Computed values

TlMnAlF6 in P312; DFT-r2SCAN; theoretical largest gap near E_F: 3.711 eV; theoretical E_LUMO − E_HOMO: 3.711 eV
HfGe2SiO8 in C2/m, Sn substituting for Ge, 1 in 4; CAM-B3LYP+SOC; theoretical largest gap near E_F: 7.481 eV; theoretical E_LUMO − E_HOMO: 7.481 eV
rhombohedral Li2CaMgCl6 in R3, no. 146, Zn atom occupying a Mg lattice site, 1 in 4; DFT-PBEsol; theoretical largest gap near E_F: 4.666 eV; theoretical E_LUMO − E_HOMO: 4.666 eV
rhombohedral ordered In0.6Al0.4Sb in R3m, no. 160, Ga atom occupying an Al lattice site (site 2 of 2), 1 in 8; RS-DDH; theoretical largest gap near E_F: 0.561 eV; theoretical E_LUMO − E_HOMO: 0.561 eV
rhombohedral PbGe2Br6 in R-3m, no. 166; GW (G₀W₀@PBEsol); theoretical largest gap near E_F: 2.986 eV; theoretical E_LUMO − E_HOMO: 2.986 eV
rhombohedral KYIn2Cl6 in R3, no. 146; DFT-HSE06; theoretical largest gap near E_F: 4.447 eV; theoretical E_LUMO − E_HOMO: 4.447 eV
rhombohedral La6IrO12 in R-3, no. 148, neutral O vacancy (next to 1 Ir), 38-atom cell; DFT-HSE06 (remark: doubtful); theoretical largest gap near E_F: 1.606 eV
monoclinic MgPbSn4Se6 in P2/m, no. 10, neutral Se vacancy (site 4 of 4), 24-atom cell; DFT-HSE06; theoretical largest gap near E_F: 0.322 eV; theoretical E_LUMO − E_HOMO: 0.322 eV
monoclinic MgH4O2I2 in C2/m, no. 12, Te atom occupying an I lattice site, 1 in 6; DFT-HSE06; theoretical largest gap near E_F: 2.511 eV; theoretical E_LUMO − E_HOMO: 1.195 eV; net magnetic moment of the simulation cell (spin only): 1 μ_B; largest local spin magnetic moment μ_spin: 0.401 μ_B
orthorhombic ordered Hg0.25Zn0.75S in Pmn2_1, no. 31, Bi atom occupying a S lattice site (site 2 of 3), 1 in 16; DD-PBE0; theoretical largest gap near E_F: 0.905 eV; theoretical E_LUMO − E_HOMO: 0.905 eV; net magnetic moment of the simulation cell (spin only): 1 μ_B; largest local spin magnetic moment μ_spin: 0.292 μ_B
chalcopyrite AgAlS2 in I-42d, no. 122, Ta atom occupying an Ag lattice site, 1 in 10; DFT-HSE06; theoretical largest gap near E_F: 1.927 eV; theoretical E_LUMO − E_HOMO: 0.535 eV; net magnetic moment of the simulation cell (spin only): 4 μ_B; largest local spin magnetic moment μ_spin: 1.832 μ_B [expt.: undoped AgAlS2 (chalcopyrite, I-42d): band gap 3.13 eV]
wurtzite-stannite Cu2CdSiSe4, C atom occupying a Se lattice site (site 2 of 3), 1 in 16; GAM (remark: doubtful); theoretical largest gap near E_F: 0.830 eV
monoclinic Bi3SbSeTe5 in Cm, no. 8; r²SCAN50; theoretical largest gap near E_F: 2.407 eV; theoretical E_LUMO − E_HOMO: 2.407 eV
orthorhombic BiF3, neutral F vacancy (3-fold site), 32-atom cell; HISS; theoretical largest gap near E_F: 3.359 eV; theoretical E_LUMO − E_HOMO: 1.723 eV; net magnetic moment of the simulation cell (spin only): 1 μ_B; largest local spin magnetic moment μ_spin: 0.184 μ_B
In3Ga2Al2P7 in R3m, neutral In-on-Ga antisite (site 2 of 2), 42-atom cell; DFT-HSE06; theoretical largest gap near E_F: 1.845 eV; theoretical E_LUMO − E_HOMO: 1.845 eV
tetragonal InAs in P4_2/mnm, no. 136, neutral In vacancy, 32-atom cell; DFT-HSE06; theoretical largest gap near E_F: 0.477 eV; theoretical E_LUMO − E_HOMO: 0.000 eV [expt.: undoped InAs (phase not stated): band gap 0.36 eV (300 K, thermal band gap)]
rhombohedral Na2LiScCl6 in R3, no. 146, neutral Cl vacancy (site 2 of 2), 40-atom cell; DFT-r2SCAN; theoretical largest gap near E_F: 4.160 eV; theoretical E_LUMO − E_HOMO: 0.288 eV
ZnAlSiN3 in P1, B substituting for Al, 1 in 6; DFT-HSE06; theoretical largest gap near E_F: 4.930 eV; theoretical E_LUMO − E_HOMO: 4.930 eV
triclinic ordered KSbSe0.5Te1.5 in P1, no. 1, neutral Te on the Se site, 32-atom cell; M06-HF; theoretical largest gap near E_F: 5.978 eV; theoretical E_LUMO − E_HOMO: 5.978 eV
β-CdC2O4, Si atom occupying a C lattice site, 12.5% Si; DFT-PBEsol; theoretical largest gap near E_F: 2.728 eV; theoretical E_LUMO − E_HOMO: 2.728 eV
monoclinic GeSe2 in C2/m, no. 12, Bi atom occupying a Se lattice site, 1 in 24; DFT (LDA); theoretical largest gap near E_F: 0.468 eV; theoretical E_LUMO − E_HOMO: 0.000 eV [expt.: undoped GeSe2 (amorphous): optical gap 2.18 eV (298 K, Tauc gap)]
rhombohedral La2CoNiO6 in R-3, no. 148, Sn atom occupying a Ni lattice site, 1 in 4; DFT-HSE06; theoretical largest gap near E_F: 2.550 eV; theoretical E_LUMO − E_HOMO: 0.000 eV; net magnetic moment of the simulation cell (spin only): 4 μ_B; largest local spin magnetic moment μ_spin: 1.420 μ_B
rhombohedral ordered In0.5Ga0.25Al0.25As in R3m, no. 160; DFT-r2SCAN; theoretical largest gap near E_F: 0.388 eV; theoretical E_LUMO − E_HOMO: 0.388 eV
rhombohedral MgIn2HfO6 in R3, no. 146, Si atom occupying an In lattice site (site 1 of 2), 1 in 8; mTASK; theoretical largest gap near E_F: 4.192 eV; theoretical E_LUMO − E_HOMO: 0.000 eV